Task: estimate the optB86b-vdW result for hexagonal CdCu6In (P-6m2).
Answer: E_form 0.03 eV/atom

Q: What does DFT (LDA) give for rhombohedral thallium hexafluoroantimonate (R-3) (remark: doubtful: it includes the strain energy of another functional's geometry)?
A: The E_form is -2.35 eV/atom.

Q: What does DFT-PBEsol give for Sr3CaPt6Zn2 (R3m)?
A: The E_form is -0.80 eV/atom.

Q: What does PBEsol+D3(BJ) give for hexagonal ordered Ba0.875Ca0.125O (P-6m2) (remark: doubtful: it includes the strain energy of another functional's geometry)?
A: The E_form is -2.92 eV/atom.

Q: What does PET-OMAD-S (machine-learned potential) give for rhombohedral In3Al2AsSb4 (R3m)?
A: The E_form is -0.11 eV/atom.

Q: What does DFT-HSE06 give for monoclinic MnFePt2Ni8 (C2/m)?
A: The E_form is -0.32 eV/atom.

Q: What does DFT-PBEsol give for tetragonal LaPdGe2Si (I4mm)?
A: The E_form is -0.77 eV/atom.

Q: What does DFT-HSE06 give for monoclinic InGa3As3Sb (Pm)?
A: The E_form is -0.34 eV/atom.

Q: What does DFT (LDA) give for Sr2AsI (R-3m) (remark: doubtful: it includes the strain energy of another functional's geometry)?
A: The E_form is -1.61 eV/atom.

Q: What does optB86b-vdW give for monoclinic LuScHf2Ge8 (Cm)?
A: The E_form is -0.58 eV/atom.

Q: What does DFT-r2SCAN give for NbTi3C2N2 (I4/mmm)?
A: The E_form is -1.41 eV/atom.

Task: estimate the DFT-HSE06 result for monoclinic Pd3Pt5B4 (Cm).
Answer: E_form -0.41 eV/atom

Q: What does DFT-HSE06 give for KGaO2 (P63/mmc) (remark: doubtful: it includes the strain energy of another functional's geometry)?
A: The E_form is -1.73 eV/atom.

Task: estimate the DFT (LDA) result for orthorhombic V2CuGa (Pmmm) (remark: doubtful: it includes the strain energy of another functional's geometry).
Answer: E_form -0.10 eV/atom

Q: What does LAK give for orthorhombic ScGe2NbO6 (Amm2) (remark: doubtful: it includes the strain energy of another functional's geometry)?
A: The E_form is -2.40 eV/atom.

Task: estimate the DFT (LDA) result for tetragonal MgAg2PbSe4 (I-42m) (remark: doubtful: it includes the strain energy of another functional's geometry).
Answer: E_form -0.32 eV/atom

Q: What does r2SCAN+rVV10 give for orthorhombic Li2Ag2TiSe4 (C222)?
A: The E_form is -0.79 eV/atom.

Q: What does DFT-HSE06 give for orthorhombic Zr2AgAl (Pmm2) (remark: doubtful: it includes the strain energy of another functional's geometry)?
A: The E_form is -0.22 eV/atom.

Q: What does SevenNet-0 (machine-learned potential) give for tetragonal CaLa2Li3 (P4/mmm)?
A: The E_form is 0.11 eV/atom.

Q: What does HSE06+D3(BJ) give for trigonal ZrNb2TaS8 (P3m1)?
A: The E_form is -1.33 eV/atom.

Q: What does DFT-PBEsol give for tetragonal Sc8Zr2MgZn (I4/mmm)?
A: The E_form is -0.03 eV/atom.

Q: What does TM give for monoclinic magnesium silicon phosphide (Cm)?
A: The E_form is -0.35 eV/atom.

Q: What does DFT-HSE06 give for tetragonal Ca2AlBiO6 (I4/m)?
A: The E_form is -2.26 eV/atom.

Task: estimate the DFT (LDA) result for tetragonal Y2CuO2 (I4/mmm).
Answer: E_form -2.57 eV/atom